{"compound": "Al(CH3)3* → Al(CH3)2* + CH3* on Mo(110) precovered with 10.7 F atoms/nm²", "system": "1.12 nm² surface supercell", "method": "rev-vdW-DF2", "remark": "this method missed its lab check on clean surfaces' barriers; the layer has a lower arrangement that the search missed; the saddle has no imaginary mode on a rigid slab; the layer rearranges into a higher form than its reference, and a lower one may exist", "transition-state energy referenced to the vapor-phase reactant [eV]": -1.37}
{"compound": "Al(CH3)3F(a) → Al(CH3)3(a) + F(a) on the W(110) facet", "method": "optB88-vdW//rev-vdW-DF2", "remark": "this method puts whole depositions too far uphill; a pose with a barely broken bond is lower", "energy of reaction with all species adsorbed separately [eV]": -0.09}
{"compound": "Mo2Hf", "space_group": "Fd-3m", "system": "(110) single crystal, in-plane transport perpendicular to [1-10], fully diffuse surface scattering (p = 0)", "method": "r²SCAN + a Boltzmann size-effect model", "remark": "not checked against measurements; its bulk resistivity comes from a calculation that missed its lab check", "295 K resistivity of a square nanowire, 5 nm × 5 nm cross-section [μΩ·cm]": 38.0, "295 K resistivity of a square nanowire, 10 nm × 10 nm cross-section [μΩ·cm]": 25.0, "295 K resistivity of a square nanowire, 20 nm × 20 nm cross-section [μΩ·cm]": 18.3}
{"compound": "gas-phase dissociative ionization e⁻ + Ta(O)Me → TaO⁺ + CH3 + 2 e⁻", "method": "PBE0-D3(BJ)//ωB97X-D3(BJ)", "remark": "not checked against measurements", "thermochemical onset at 0 K [eV]": 10.56}
{"compound": "Mg in place of one Si atom in the top plane of the Si-terminated MnP-type RhSi(011) surface", "system": "crystal axes b, a, c in order of increasing length", "method": "r²SCAN+rVV10 on rescaled rev-vdW-DF2 geometries", "remark": "the same calculation in rev-vdW-DF2 missed its lab check on pure metals", "substitution energy E_sub (Mg on the Si site, elemental solid reference states) [eV]": 0.40, "solute segregation energy (zero at the corresponding site 4.2 Å deep, negative where this site is more stable) [eV]": -1.23}
{"compound": "gaseous Se(SH)", "system": "name: (sulfanyl)selenium", "method": "ωB97X-D3(BJ)", "Se–S interatomic distance [Å]": 2.113}
{"compound": "amorphous HfO2 on amorphous In2O3", "system": "O atom (bonded to 3 In at 2.06 to 2.13 Å; 3.1 Å from the defect's centre; 2.8 Å into the amorphous In2O3 from the interface) at an O vacancy with added NH (charge 0; 1.0 Å into the amorphous In2O3 from the interface) in a stack", "method": "DFT-HSE06", "remark": "one small model of the interface", "ground-state IAO charge of O [e]": -0.83}
{"compound": "a 5-atom Ta cluster on monolayer MoS2", "system": "lowest heaped or upright form", "method": "r²SCAN+rVV10", "min. d(Ta–Ta), intracluster [Å]": 2.55, "d_min to surface S [Å]": 2.31, "total Bader charge of the cluster [e]": 2.63, "Hirshfeld-partitioned net spin moment on the supported cluster [μ_B]": 0.7, "cluster adhesion energy referenced to the unrelaxed gas-phase cluster in its supported shape (positive means bound) [eV]": 6.53}